First-principles data

## Si vacancy near the interface of nitridated SiO2 with the polar faces of 4H-SiC, 6.4 Å into the 4H-SiC from interface 2, the C face, (000-1), of 4H-SiC against nitrided SiO2, at a site bonded to 4 C
HISS results
remark: one site in one model; shallow levels aren't counted; the defect moves or rebonds away from this site
most stable defect charge state at the valence-band edge of 4H-SiC: 2 e
q at E_F = E_CBM (4H-SiC): -4 e